DFT results

Within PW91, LaYZr2O7 (space group Imma) (remark: doubtful: it includes the strain energy of another functional's geometry) is found to have an energy of mixing from La2Zr2O7 and Y2Zr2O7 in the Fd-3m structure of 3.321 meV/atom.

La₃YZr₄O₁₄ (space group R3̄m) was studied in r2SCAN meta-GGA (remark: doubtful: the cell and its end members may not have kept one structure), where its energy of mixing from La2Zr2O7 and Y2Zr2O7 in the Fd-3m structure equals 2.322 meV/atom.

Within PW91, LaY₃Zr₄O₁₄ (space group R3̄m) (remark: doubtful: it includes the strain energy of another functional's geometry) is found to have an energy of mixing from La2Zr2O7 and Y2Zr2O7 in the Fd-3m structure of 3.067 meV/atom.